formula  space group  functional  mean time between polar phonon emissions by a hot electron [fs]  hot-electron energy loss rate due to polar optical phonons [eV/ps]  effective mass m* of hot electrons [m0]  inverse POP emission rate of hot holes [fs]  power loss per hot hole to polar phonons [eV/ps]  hot-hole effective mass mh* [m0]
AgCu2AsS4  I-42m, tetragonal  r2SCAN  110.7  0.224  0.189  51.4  0.484  0.762